With r²SCAN ΔSCF on r²SCAN+rVV10 geometries, we obtain for a C atom (bonded to H and 2 N; C-N 1.33 to 1.34 Å) of intact adsorbed 1,2,4-triazole on hydroxylated anatase TiO2(001), with 4.7 terminal OH per nm² (coverage 0.78 per nm²) (remark: not checked against measurements; the real surface's full reconstruction is left out) a core-level C 1s binding-energy shift (relative to C bonded to H and 2 N in gaseous triazole, 1.32 and 1.36 Å from its heavy neighbours) of -0.20 eV, an initial-state part of the C 1s shift (relative to C bonded to H and 2 N in gaseous triazole, 1.32 and 1.36 Å from its heavy neighbours) of 1.26 eV and a final-state (screening) part of the C 1s shift (relative to C bonded to H and 2 N in gaseous triazole, 1.32 and 1.36 Å from its heavy neighbours) of -1.46 eV.

Calculations on a nearest-neighbor S_O–B_Si pair in alpha-quartz SiO2 (charge +2, spin 1/2, about C1 symmetry, nucleus: S with 1 O at 1.58 Å and 1 Si at 2.36 Å, part of the defect and with the most spin) with r²SCAN on HSE06 geometries (remark: the isotropic part lacks core polarization) yield an isotropic ³³S hyperfine constant of 71.8 MHz and a uniaxial hyperfine constant (A∥ − a)/2 of sulfur-33 of 77.9 MHz.

Calculations on the point defect Sr_Al in wurtzite AlN (charge +1, spin 1, about Cs symmetry, nucleus: N with 4 Al at 1.85 to 1.90 Å, 2.78 Å from the atom with the most spin, mean of 2 alike) with PBEsol on HSE06 geometries yield an isotropic hyperfine parameter A_iso of ¹⁴N of 1.03 MHz, a ¹⁴N anisotropic hyperfine constant b (A∥ = a + 2b) of 1.73 MHz and a spin-up minus spin-down electron count in the atom's Voronoi cell of 0.064 electrons.

With LAK + defect scattering theory, we obtain for a nearest-neighbor V_Ti–C_i pair in TiSi (Pnma) (remark: not checked against measurements; only the initial slope, as a whole at.% may add far less; only metastable, as the same atoms are lower as a pair) a Δρ0,avg/c in the dilute limit of 88.4 μΩ cm per at.%.

Calculations on the acid-hydrolytic rupture of the Si–N linkage of Si(NH2)3-NH2 (a molecular model of silicon nitride) by H3O⁺ in aqueous media (1 further explicit water, etchant at 1 mol/L, associative path) with ωB97M-V/C-PCM//B3LYP-D4 (remark: this method missed its lab check; the change with temperature is unreliable; with so few waters the barrier may be far off; ωB97M-V's Si-N barriers are far below those from measured etch rates) yield a decadic logarithm of the Eyring–Polanyi rate per bond in s⁻¹ at 80 °C with etchant at 1 mol dm⁻³ of 8.0 and a decadic logarithm of the Eyring–Polanyi rate per bond in s⁻¹ at 160 °C with etchant at 1 mol dm⁻³ of 8.6.

Calculations on a Ga atom (bonded to 4 O at 1.83 to 1.88 Å) in amorphous indium gallium zinc oxide with an atomic ratio of In:Ga:Zn = 1:3:2 (defect-free, quenched sample 6) with HSE06 on r²SCAN geometries (remark: such values missed their lab check; a learned potential made the glass) yield a quadrupole interaction constant C_Q of the ⁷¹Ga nucleus of -18.4 MHz.

Calculations on antipolar Pbca-Hf0.5Zr0.5O2 with 12.5% of the host cations replaced by titanium (clamped to the polar phase's (111) plane at -2% biaxial strain, in its own lowest orientation, one quasi-random Hf14Zr14Ti4O64 cell) with r²SCAN+rVV10 yield a mean atomic charge of Ti from Bader analysis of 2.36 e, a mean atomic charge of Hf from Bader analysis of 2.72 e, a mean atomic charge of Zr from Bader analysis of 2.69 e and a mean atomic charge of O from Bader analysis of -1.33 e.

Calculations on a nearest-neighbor N_O–C_N pair in sinoite (Si2N2O) (charge +1, spin 1/2, about C1 symmetry, nucleus: N with 1 C at 1.48 Å and 2 Si at 1.71 to 1.87 Å, part of the defect and with the most spin) with HSE06 hybrid DFT yield a spin-up minus spin-down p occupation in the atom's PAW sphere of 0.303 electrons.

Calculations on thermal ALD, film: Mo5Si3, starting surface: Mo5Si3(110), Si-terminated, pulse sequence: MoF5, SiH3CH3 (doses: 10 Pa for 2 s then 100 Pa for 10 s, with 5 s purges) with a mean-field microkinetic model on r²SCAN+rVV10//rev-vdW-DF2 (worse than guessing on published processes) (remark: this model missed its lab check; growth from the precursor alone may be false; saturation is unsure, as dense layers rebuild the surface; no growth of Mo5Si3, with solid C favoured; that may be false, as this functional puts deposition too far uphill; not yet steady) yield a net number of Mo atoms deposited per unit area per cycle at 400 °C of 0.017 atoms/nm² and a net number of Si atoms deposited per unit area per cycle at 400 °C of 0.034 atoms/nm².

Calculations on the reaction La-O + NH3 → La-NH2 + H-O of one molecule with one La-O bond in non-crystalline La2Si2O7 (at one 2.68 Å bond picked as typical, with the attacked La bonded to 7 O, and the leaving O to 1 Si and 3 La at angles of 88°, 102° and 105° to the bond) with transition-state theory on r²SCAN+rVV10 (remark: not checked against measurements; a learned potential made the glass; other bonds change too; rough, as the saddle's unstable mode wasn't resolved; a higher saddle may lie on the way; no tunnelling or back reaction) yield a log₁₀ A (pre-exponential factor A in s⁻¹, with zero-point correction, 25 °C) of 14.2, a log₁₀ A (pre-exponential factor A in s⁻¹, with zero-point correction, 400 °C) of 13.4 and a log₁₀ A (pre-exponential factor A in s⁻¹, with zero-point correction, 900 °C) of 13.2.

With r²SCAN+rVV10, we obtain for the etch step (*As)2(*AsH)GaBr → the surface without it + GaBr(g) (GaBr leaving; once the site has reacted with 1 HBr) on clean GaAs(110) surface (1.35 nm² cell) (remark: a structure isn't fully relaxed; it's only for a move to another site; the saddle may be that of another motion) a zero-point vibrational energy correction to the barrier of -0.05 eV.

Calculations on an In atom (bonded to 5 O; to 6 O without the defect; 2.66 Å from the defect) at an O vacancy (charge +2; the missing O was bonded to 2 In and 1 Zn; nearest metals Zn at 2.4 Å, Zn at 2.6 Å, In at 2.7 Å, In at 3.0 Å and In at 3.1 Å) in amorphous indium gallium zinc oxide with an atomic ratio of In:Ga:Zn = 2:1:3 with LAK on r²SCAN geometries (remark: such values missed their lab check, which had only other elements; a learned potential made the glass) yield a ¹¹⁵In quadrupole coupling C_Q (eQV_zz/h) of 302 MHz.

With HSE06 hybrid DFT, we obtain for Ge on Al's site next to Si on Al's site in α-Al2O3 (R-3c) (charge -1, spin 1/2, about C3 symmetry, nucleus: Al with 6 O at 1.87 to 2.07 Å, 2.87 Å from the atom with the most spin) (remark: this charge is never the stable one; the isotropic part lacks core polarization) an isotropic component of the aluminum-27 hyperfine interaction of 40.0 MHz and an axial part b of the aluminum-27 hyperfine interaction (A∥ = A_iso + 2b) of 5.59 MHz.

With r²SCAN with a full core hole, we obtain for the mean spectrum of 8 random O atoms in amorphous InZnO_x (In/Zn = 1/5) (defect-free, quenched sample 5, 1 eV broadening, energy scale calibrated to ZnO's measured peak) (remark: such values missed their lab check; a learned potential made the glass) an O K-edge absorption onset at a cross section of 0.25 Mb of 531.92 eV, a centroid energy of the O K-edge absorption spectrum between 528 and 548 eV of 538.49 eV, a location of the 1st of 2 maxima in the O K-edge absorption cross-section of 534.8 eV and an energy of the 2nd of 2 peaks in the O K-edge XANES of 537.3 eV.

With r2SCAN meta-GGA, we obtain for an O atom (bonded to 1 In and 2 Ga; 3.47 Å from the defect) at an O vacancy holding two H (charge 0; as two H on metals; the missing O was bonded to 1 In and 2 Ga; nearest metals Ga at 1.8 Å, In at 2.2 Å, Ga at 2.4 Å, Ga at 3.4 Å and Ga at 3.8 Å) in amorphous In-Ga-Zn oxide (In:Ga:Zn = 2:3:1) (remark: not checked against measurements; a learned potential made the glass; with the core hole its sign may differ) an initial-state O 1s binding energy relative to the average for oxygen in the defect-free film of -0.22 eV and a ΔEB(O 1s, initial state) with respect to the same site in the defect-free cell of 0.01 eV.

Calculations on the reaction Ga-O + H2 → Ga-H + H-O of one molecule with one Ga-O bond in non-crystalline Ga2O3 (at one 1.87 Å bond picked as typical, with the attacked Ga bonded to 4 O, and the leaving O to 3 Ga at angles of 111° and 121° to the bond) with r²SCAN+rVV10 (remark: this method missed its lab check on reaction energies; a learned potential made the glass; other bonds change too; the search is unsure in glasses with a metal; reducing the cations instead may be far more favourable) yield a net reaction energy E_rxn (reference: molecule in vacuum and empty glass matrix, negative values favorable) of 1.18 eV.

With optB88-vdW//rev-vdW-DF2, we obtain for AlH(CH3) adsorbed on Al-terminated Al3Ta(110) precovered with 3.6 N(CH3)2 per nm² (1.4 nm² cell) (remark: the same calculation in rev-vdW-DF2 missed its lab check on clean surfaces; an adsorbed state may be short-lived) a ΔE_form with Al(s) and CH4(g) as reference states of -0.41 eV and a change in adsorption energy relative to the clean surface (positive = weaker binding) of -0.36 eV.

Calculations on the reaction OH* → H* + O* on Rh(211) precovered with 7.5 C per nm² (1.07 nm² cell) with rev-vdW-DF2 (remark: the surface itself rearranges; the search may have missed a lower arrangement of the layer; may include a further rebuilding of the surface) yield an O-H bond length in the transition state (breaking bond) of 1.53 angstrom, a magnitude of the imaginary frequency at the transition state in the rigid-slab approximation of 937 cm-1, a net Bader charge of the adsorbate at the transition state of -0.60 e and a ZPE correction to the forward barrier of -0.17 eV.

Calculations on one impact of a neutral 15 eV Ar atom on GaN(0001) with three Cl for every four top Ga atoms (incident along the normal, aimed at a point 0.1 Å from the highest atom, which is Cl, on a line that passes 0.13 Å from Cl 2.1 Å above the top and 0.40 Å from Ga at the top, slab at 0 K) with r²SCAN molecular dynamics (remark: one trajectory, not a mean) yield an Ar projectile depth at deepest penetration (from the topmost host atom, positive downward) of -3.47 angstrom and a minimum projectile–Cl separation during the impact of 1.78 angstrom.

With r2SCAN meta-GGA, we obtain for an O atom (bonded to 3 Zn; 2.74 Å from the defect) at an O vacancy with two H 4.3 Å away (charge 0; as two H on metals; the missing O was bonded to 4 In; the metals nearest to the vacant site are In at 2.2 Å, In at 2.7 Å, In at 2.7 Å, In at 2.9 Å and Zn at 3.0 Å) in amorphous InZnO_x (In/Zn = 1/2) (remark: not checked against measurements; a learned potential made the glass; includes a lasting rearrangement of the glass; with the core hole its sign may differ) an initial-state O 1s binding energy relative to the average for oxygen in the defect-free film of -0.90 eV and a ΔEB(O 1s, initial state) with respect to the same site in the defect-free cell of -0.31 eV.

Calculations on CoCp(CO)2 adsorbed on Ge(100)-(2×1), with one OH and one H on each dimer, and every OH on the same side of the row (coverage 0.78 per nm², reacted: CoC7H6O3 (with OH from the surface, on Ge)) with r²SCAN+rVV10 (remark: not checked against measurements; other products may be lower) yield a reactive chemisorption energy, gas-phase reference (negative = exothermic) of -1.01 eV.

Calculations on a Ge dangling bond (backed by two Ge and one Si) with B in place of the Ge near the interface of SiO2 on relaxed Si0.25Ge0.75(001) (0.5 Å into the Si0.25Ge0.75 from interface 2) with HSE06 hybrid DFT (remark: one site in one model) yield a spin-only total magnetic moment of the supercell, charge state +1 of 1 μB, a B–Ge bond length, the shortest bond of the B atom, in charge state +1 of 2.025 angstrom, a net atomic charge on the B atom from IAO population analysis, charge state +1 of -0.28 e and a Hirshfeld spin on the main spin-bearing atom, B, q = +1 of 0.63 μB.

Calculations on the recoil ejection of MoH from the surface of molybdenum (110) (clean starting surface, added hydrogen coverage 4.8 nm⁻²) (kick along the outward normal to the group MoH as a whole with ligands that it shared with its neighbours, which has 10 Mo-Mo, 1 Mo-H and 2 H-Mo bonds to the surface and whose Mo lies 1.10 Å below the highest atom, 0.84 nm² cell at 0 K) with r²SCAN+rVV10 on r²SCAN geometries (remark: the same calculation in r2SCAN missed its lab check on differences between elements' cohesive energies) yield an energy to remove a neutral MoH fragment to infinity without any relaxation of 9.03 eV.

Calculations on a Zn atom (bonded to 4 O; 2.51 Å from the defect) at interstitial H (charge -1; as a hydroxyl; nearest metals Zn at 2.4 Å, Zn at 2.5 Å, Zn at 2.5 Å, Zn at 2.8 Å and Zn at 3.1 Å) in amorphous GaZnO_x (Ga/Zn = 1/5) with r2SCAN meta-GGA (remark: not checked against measurements; a learned potential made the glass; it may ionize in a larger cell; metals trap two of the electrons, and in HSE06 such forms are almost never as stable as charge +1; without the cell's charged background, about 0.2 eV higher per unit of positive charge; with the core hole its sign may differ) yield an initial-state Zn 1s binding energy relative to the average for zinc in the defect-free film of 0.08 eV and a ΔEB(Zn 1s, initial state) with respect to the same site in the defect-free cell of -0.26 eV.

With harmonic transition-state theory on RPBE//rev-vdW-DF2, we obtain for the reaction AlH3(N(CH3)3)* → AlH3* + N(CH3)3* on Al/Co-terminated CoAl(110) precovered with 6.6 Cl per nm² (0.91 nm² cell) (remark: the layer rearranges into a higher form than its reference, and a lower one may exist; no saddle was found on the path; may be too fast, as any rise to the separated fragments isn't counted) a log10 of the forward rate constant in s⁻¹ at 200 °C of 9.7, a log10 of the forward rate constant in s⁻¹ at 300 °C of 10.9 and a log10 of the forward rate constant in s⁻¹ at 400 °C of 11.7.

Calculations on the point defect As_Ge in rutile GeO2 (charge 0, spin 1/2, about D2h symmetry, nucleus: O with 3 Ge at 1.88 to 1.89 Å, 4.35 Å from the atom with the most spin, mean of 2 alike) with DD-PBE0 on HSE06 geometries (remark: this charge is never the stable one) yield a ¹⁷O isotropic hyperfine coupling constant of -18.5 MHz, an axial component of the ¹⁷O hyperfine tensor, (A∥ − A_iso)/2 of -1.73 MHz, a ¹⁷O quadrupole coupling constant of 7.96 MHz and a spin-up minus spin-down electron count in the atom's Voronoi cell of 0.011 electrons.

With ωB97M-V/SMD//B3LYP-D4, we obtain for H2SO5(aq) oxidation of the Si–C bond of the SiC or SiCO cluster model SiF3–CH2SiH3 (3 further explicit waters, etchant at 1 mol/L, its parts already together, multistep oxidation) (remark: this method missed its lab check; B3LYP-D4 and ωB97M-V disagree, so the saddle may be misplaced; probably too high, as this functional overestimates saddles with a long O-O bond) a ΔE‡_elec(gas) contribution to ΔG‡ (25 °C) of 144.4 kJ mol⁻¹, a solvation part of ΔG_act (continuum model, T = 25 °C) of -55.4 kJ mol⁻¹, a ZPE contribution to ΔG‡ at 25 °C of 2.2 kJ mol⁻¹, a thermal correction to ΔH‡ at 25 °C (ZPE not included) of -2.2 kJ mol⁻¹ and a ΔG‡ − ΔH‡ at 25 °C (entropic term, −TΔS‡) of 59.4 kJ mol⁻¹.

With harmonic transition-state theory on optB88-vdW//rev-vdW-DF2, we obtain for HCHO* → CH2* + O* on Ru(0001) at a precoverage of 1.3 COD per nm² (1.59 nm² cell, cod: 1,5-cyclooctadiene) (remark: the same calculation in rev-vdW-DF2 missed its lab check on clean surfaces' barriers; any barrier to entering the layer is left out) a log10 of the unblocked reaction probability per gas-surface encounter at 300 °C (no blocking by the layer) of -0.1.

Calculations on Al(C2H5)3 at Al-terminated TiAl(110) (γ phase) precovered by 17.5 F per nm² (1.37 nm² cell) with rev-vdW-DF2 (remark: this method missed its lab check on clean surfaces; the surface itself rearranges; the layer has a lower arrangement that the search missed; the search may have missed a lower arrangement of the layer; may include a further rebuilding of the surface) yield a binding energy to the surface (negative if bound) of -1.02 eV.

With HSE06 hybrid DFT, we obtain for interstitial oxygen near the interfaces of a HfO2/SiO2 bilayer dielectric on Si(001) (1.9 Å into the amorphous HfO2 from interface 2, the first interface of SiO2 with HfO2, bonded to 2 Hf + 1 O at charge 0, bonded to 3 Hf at charge -2, Fermi level at the VBM of Si, against O2 molecules) (remark: one site in one model; not checked against measurements) an E_f (q = 0) of 0.45 eV and an E_f (q = -2) of -2.30 eV.

With r2SCAN meta-GGA, we obtain for a nearest-neighbor N_O–Al_Y pair in bixbyite Y2O3 (charge +4, C1 symmetry, local vibrational mode: the 2nd highest of 6, an asymmetric O-N-O stretch) (remark: its lab check passed, but had no case like this) a ν_harm(¹⁵N) − ν_harm(¹⁴N) for isotopic substitution of the defect N of -19.3 cm-1.

Calculations on a Ga atom (bonded to 4 O; 3.82 Å from the defect) at an O vacancy holding two H (charge +2; as one H on metal and a hydroxyl; the missing O was bonded to 2 Ga and 2 Zn; nearest metals Ga at 1.7 Å, Ga at 2.3 Å, Zn at 2.4 Å, Zn at 2.5 Å and Ga at 3.5 Å) in amorphous GaZnO_x (Ga/Zn = 2/1) with HSE06 on r²SCAN geometries (remark: such values missed their lab check; a learned potential made the glass) yield a quadrupole interaction constant C_Q of the ⁷¹Ga nucleus of -12.7 MHz.